Simulation summary

the reaction Al(C2H5)I2* → AlI2* + C2H5* on Al-terminated Al3Ti(110)
functional: RPBE//rev-vdW-DF2
remark: this method puts whole depositions too far uphill
Δ_rE for separately adsorbed species: 0.06 eV

wurtzite ZnO with Mg on 25% of the cation sites, with the dopants confined to every second basal plane, stress-free, Zn36Mg12O48 cell, single domain
functional: r2SCAN+rVV10
remark: this method missed its lab check
piezoelectric modulus d33: 14.2 pm/V
piezoelectric modulus d31: -6.6 pm/V
piezoelectric modulus d15: -12.2 pm/V
d33,f (clamped film, along c): 6.93 pm/V

amorphous SiO2 film surface with an areal OH density of 4.1/nm², reaction O-H* + Hf(NMe2)4 → O-Hf(NMe2)3* + HNMe2 (Hf(NMe2)4 = tetrakis(dimethylamido)hafnium) at a full inhibitor layer of HCOOH (bound by HCOOH + OH* → CHO2* + H2O; 4.1 per nm²), less one molecule per cell,, slab cell with a surface area of 1.45 nm²
functional: r2SCAN+rVV10
remark: not checked against measurements; from a constrained structure, not a true saddle; one patch of a glass that a learned potential made; the slab has a lower form
transition-state energy relative to the separated reactants: -1.05 eV
ΔE‡ (from the adsorbed state): 0.05 eV

freestanding (101)-oriented Hf0.5Zr0.5O2 thin film 8 cation layers thick, cut from the ferroelectric orthorhombic Pca2_1 phase, polar axis: c, cation order: alternating Hf/Zr planes, in-plane lattice: relaxed, areas: as cut, adsorbates: none, face labels: by as-cut polarization
functional: r2SCAN+rVV10
remark: this method missed its lab check; the film left that phase as it relaxed, and what it became depends on the search
deviation of the cation interplanar spacing d_1,2 from its bulk value (planes indexed from the surface with positive polarization charge): -1.3 %
deviation of the cation interplanar spacing d_2,3 from its bulk value (planes indexed from the surface with positive polarization charge): 8.7 %
deviation of the cation interplanar spacing d_3,4 from its bulk value (planes indexed from the surface with positive polarization charge): 9.6 %
deviation of the cation interplanar spacing d_4,5 from its bulk value (planes indexed from the surface with positive polarization charge): 7.3 %
deviation of the cation interplanar spacing d_5,6 from its bulk value (planes indexed from the surface with positive polarization charge): 9.8 %
deviation of the cation interplanar spacing d_6,7 from its bulk value (planes indexed from the surface with positive polarization charge): 7.4 %